Task: estimate the r2SCAN result for MoFePt6 in P4/mmm.
Answer: C11 352 GPa, C12 216 GPa, C13 211 GPa, C33 356 GPa, C44 130 GPa and C66 122 GPa

Task: estimate the r2SCAN+U result for K2CeTa5O15 in P4/mbm, tetragonal.
Answer: C11 321 GPa, C12 113 GPa, C13 82.9 GPa, C33 447 GPa, C44 79.1 GPa and C66 120 GPa

Task: estimate the r2SCAN+U result for Fe2V3Sb(PO4)6 in P1, triclinic.
Answer: C24 -1.3 GPa, C25 12.9 GPa, C26 1.5 GPa, C34 2.1 GPa, C35 11.9 GPa and C36 -2.5 GPa

Task: estimate the r2SCAN result for Sc6IrGa5 in Cmmm, orthorhombic.
Answer: C44 68.9 GPa, C55 68.0 GPa and C66 16.0 GPa